First-principles data

TASK run on V_Si + 2 H near the SiO2/Si0.75Ge0.25(001) interface, Si0.75Ge0.25 strained to the Si lattice, located in Si0.75Ge0.25, interface 1 at a distance of 3.5 Å (remark: one site in one model; shallow levels aren't counted) finished: stable charge with the Fermi level at the VBM of Si0.75Ge0.25 = 0.00 e, stable charge with the Fermi level at the CBM of Si0.75Ge0.25 = -2 e